Simulation summary

Formula, Space group, Theory, Result
Ca₃Mg₄Si₄, Immm, DFT-r2SCAN, nearest neighbours (Si–Si) 2.48 Å; nearest neighbours (Mg–Si) 2.71 Å; nearest neighbours (Ca–Si) 3.08 Å
NdAgPb, P6₃mc, DFT-r2SCAN, nearest neighbours (Ag–Pb) 2.89 Å; nearest neighbours (Nd–Ag) 3.16 Å
BaPt₂S₄, P2₁/m, DFT-r2SCAN, nearest neighbours (S–S) 2.09 Å; nearest neighbours (Pt–S) 2.33 Å; nearest neighbours (Ba–S) 3.18 Å
Co₃Ni₄Ir, C2/m, DFT-r2SCAN, nearest neighbours (Co–Ni) 2.46 Å; nearest neighbours (Co–Ir) 2.50 Å
Cr₂NiIr₈, C2/m, DFT-r2SCAN, nearest neighbours (Cr–Ir) 2.62 Å; nearest neighbours (Ir–Ir) 2.65 Å; nearest neighbours (Ni–Ir) 2.68 Å
C₁₀H₁₆Cl₂N₂O₄, P2₁/c, r2SCAN+rVV10, nearest neighbours (H–N) 1.04 Å; nearest neighbours (C–H) 1.09 Å; nearest neighbours (C–O) 1.24 Å; nearest neighbours (C–C) 1.39 Å; nearest neighbours (C–Cl) 1.74 Å
Mg₅Pt, Cmcm, DFT-r2SCAN, nearest neighbours (Mg–Pt) 2.68 Å; nearest neighbours (Mg–Mg) 2.95 Å
La₂CuAl₂, C2/m, DFT-r2SCAN, nearest neighbours (Cu–Al) 2.49 Å; nearest neighbours (La–Cu) 3.16 Å; nearest neighbours (La–Al) 3.18 Å
Ca₂IrBiN, P4/mmm, DFT-r2SCAN, nearest neighbours (Ir–N) 1.86 Å; nearest neighbours (Ca–N) 2.71 Å; nearest neighbours (Ca–Bi) 3.29 Å
NH4MnPO4·H2O, Pnma, r2SCAN+U+rVV10, nearest neighbours (H–O) 0.98 Å; nearest neighbours (N–H) 1.03 Å; nearest neighbours (P–O) 1.52 Å; nearest neighbours (Mn–O) 2.11 Å
KLiCeO₃, P2₁/m, DFT-r2SCAN, nearest neighbours (Li–O) 1.89 Å; nearest neighbours (Ce–O) 2.14 Å; nearest neighbours (K–O) 2.78 Å
LaY₁₂Co₆, Im3̄, DFT-r2SCAN, nearest neighbours (Co–Co) 2.19 Å; nearest neighbours (Y–Co) 2.71 Å; nearest neighbours (La–Y) 3.63 Å